Computed values

cyclo[C(CCH)CHCH(O)CHCH]* + O* → cyclo[C(CC)CHCH(O)CHCH]* + OH* on Ru(10-11) by harmonic transition-state theory on RPBE//rev-vdW-DF2 -> base-10 logarithm of the per-site forward rate constant in s⁻¹ at 200 °C and unit coverages -4.7, base-10 logarithm of the per-site forward rate constant in s⁻¹ at 300 °C and unit coverages -1.5, base-10 logarithm of the per-site forward rate constant in s⁻¹ at 400 °C and unit coverages 0.7, log₁₀(k_−1/s⁻¹), reverse step, per site with θ = 1 for each reacting adsorbate, T = 300 °C 3.3